The (010) face of orthorhombic AlCuNi (#63) (11.7 Å thin film) was studied in HSE06 hybrid DFT, where its E_vac − EF equals 4.6 eV. The (101̄0) face of hexagonal Ag₆CaLa₂ (#191) (21.4 Å thin film) was studied in GGA-PBEsol, where its E_vac − EF equals 3.5 eV. Within DFT-LDA, the (0001) face of rhombohedral Fe (#166) (7.7 Å thin film) (remark: doubtful) is found to have an E_vac − EF of 5.5 eV. When Fe (bcc, Im-3m) is measured, the work function is 4.7 eV (photoelectric). The (100) face of tetragonal NTaW (#129) (7.7 Å thin film) was studied in GGA-PBEsol, where its E_vac − EF equals 4.1 eV.